formula  system  functional  remark  log10 of the gas pressure in bar (25 °C)  log10 of the gas pressure in bar (100 °C)  log10 of the gas pressure in bar (400 °C)
an extra He atom in amorphous WN  mean over cells, most stable site half filled in equilibrium with ideal He gas  PBEsol on rescaled r²SCAN geometries  not checked against measurements; a learned potential made the glass  18.8  16.2  11.6
excess oxygen atom in a-TiN  model-averaged, half filling of the ground-state site, ideal triplet O$_{2}$ gas  RPBE on rescaled r²SCAN geometries  not checked against measurements; the glass itself settled at a site, which makes this unsure; a most stable site has a host atom moved to another place, and a lower one may have been missed; a learned potential made the glass  -138.6  -108.9  -56.3